| formula | space group | case | functional | remark | initial-state Zn 2p binding-energy shift from the perfect crystal (mean over 2 atoms 3.1 Å from the defect's centre) [eV] | initial-state Ga 2p binding-energy shift from the perfect crystal (one atom 3.2 Å from the defect's centre) [eV] | initial-state Zn 2p binding-energy shift from the perfect crystal (mean over 2 atoms 3.3 Å from the defect's centre) [eV] | initial-state Ga 2p binding-energy shift from the perfect crystal (mean over 2 atoms 3.4 Å from the defect's centre) [eV] | initial-state Zn 2p binding-energy shift from the perfect crystal (mean over 2 atoms 3.4 Å from the defect's centre) [eV] | initial-state In 3d binding-energy shift from the perfect crystal (one atom 3.6 Å from the defect's centre) [eV] |
|---|---|---|---|---|---|---|---|---|---|---|
| ZnGaInO4 | No. 10 | silver-for-gallium substitution, host with row-type Ga–Zn order, defect in charge state q = -2 | r²SCAN | such values missed their lab check, which had only other elements | -0.98 | -1.06 | -0.77 | -0.82 | -0.74 | -0.63 |